Calculated properties

| crystal | symmetry | method | result |
|---|---|---|---|
| Pd2PtIn | Pmmn, no. 59 | r2SCAN | imaginary part of the dielectric constant due to interband transitions at 0.5 eV 77; imaginary part of the dielectric constant due to interband transitions at 0.75 eV 43; imaginary part of the dielectric constant due to interband transitions at 1 eV 33; imaginary part of the dielectric constant due to interband transitions at 1.25 eV 30; imaginary part of the dielectric constant due to interband transitions at 1.5 eV 29; imaginary part of the dielectric constant due to interband transitions at 2 eV 18 |
| ZrTa2Ir9 | P4/mmm | r2SCAN | imaginary part of the dielectric constant due to interband transitions at 0.5 eV 25; imaginary part of the dielectric constant due to interband transitions at 0.75 eV 22; imaginary part of the dielectric constant due to interband transitions at 1 eV 25; imaginary part of the dielectric constant due to interband transitions at 1.25 eV 41; imaginary part of the dielectric constant due to interband transitions at 1.5 eV 25; imaginary part of the dielectric constant due to interband transitions at 2 eV 21 |
| Zr2Ni4InAl | P-3m1, no. 164 | r2SCAN | imaginary part of the dielectric constant due to interband transitions at 0.5 eV 26; imaginary part of the dielectric constant due to interband transitions at 0.75 eV 36; imaginary part of the dielectric constant due to interband transitions at 1 eV 23; imaginary part of the dielectric constant due to interband transitions at 1.25 eV 20; imaginary part of the dielectric constant due to interband transitions at 1.5 eV 15; imaginary part of the dielectric constant due to interband transitions at 2 eV 14 |
| Rh2PtSn2 | Cmc2_1, no. 36 | r2SCAN | imaginary part of the dielectric constant due to interband transitions at 3 eV 13; imaginary part of the dielectric constant due to interband transitions at 5 eV 9.9 |
| Sc2ZrPdCu2Al3 | Amm2, no. 38 | r2SCAN | imaginary part of the dielectric constant due to interband transitions at 3 eV 11; imaginary part of the dielectric constant due to interband transitions at 5 eV 10 |
| LaYNi2Si2 | P-3m1 | r2SCAN | imaginary part of the dielectric constant due to interband transitions at 0.5 eV 47; imaginary part of the dielectric constant due to interband transitions at 0.75 eV 56; imaginary part of the dielectric constant due to interband transitions at 1 eV 37; imaginary part of the dielectric constant due to interband transitions at 1.25 eV 20; imaginary part of the dielectric constant due to interband transitions at 1.5 eV 16; imaginary part of the dielectric constant due to interband transitions at 2 eV 10 |
| LaGeSi | Imma | r2SCAN | imaginary part of the dielectric constant due to interband transitions at 0.5 eV 66; imaginary part of the dielectric constant due to interband transitions at 0.75 eV 51; imaginary part of the dielectric constant due to interband transitions at 1 eV 39; imaginary part of the dielectric constant due to interband transitions at 1.25 eV 29; imaginary part of the dielectric constant due to interband transitions at 1.5 eV 24; imaginary part of the dielectric constant due to interband transitions at 2 eV 16 |
| ErRh2B2C | I4/mmm, no. 139 | r2SCAN | imaginary part of the dielectric constant due to interband transitions at 3 eV 15; imaginary part of the dielectric constant due to interband transitions at 5 eV 6.8 |
| La3Pd2In3 | P-62m, no. 189 | r2SCAN | imaginary part of the dielectric constant due to interband transitions at 0.5 eV 59; imaginary part of the dielectric constant due to interband transitions at 0.75 eV 40; imaginary part of the dielectric constant due to interband transitions at 1 eV 40; imaginary part of the dielectric constant due to interband transitions at 1.25 eV 35; imaginary part of the dielectric constant due to interband transitions at 1.5 eV 26; imaginary part of the dielectric constant due to interband transitions at 2 eV 14 |
| SrLaAu | Cmcm, no. 63 | r2SCAN | imaginary part of the dielectric constant due to interband transitions at 0.5 eV 75; imaginary part of the dielectric constant due to interband transitions at 0.75 eV 49; imaginary part of the dielectric constant due to interband transitions at 1 eV 32; imaginary part of the dielectric constant due to interband transitions at 1.25 eV 25; imaginary part of the dielectric constant due to interband transitions at 1.5 eV 23; imaginary part of the dielectric constant due to interband transitions at 2 eV 13 |
| Ca5Mg2Ga | Pbam, no. 55 | r2SCAN | imaginary part of the dielectric constant due to interband transitions at 0.5 eV 99; imaginary part of the dielectric constant due to interband transitions at 0.75 eV 54; imaginary part of the dielectric constant due to interband transitions at 1 eV 33; imaginary part of the dielectric constant due to interband transitions at 1.25 eV 19; imaginary part of the dielectric constant due to interband transitions at 1.5 eV 12; imaginary part of the dielectric constant due to interband transitions at 2 eV 7.9 |
| YAu2Zn9 | I4_1/amd, no. 141 | r2SCAN | imaginary part of the dielectric constant due to interband transitions at 3 eV 17; imaginary part of the dielectric constant due to interband transitions at 5 eV 4.3 |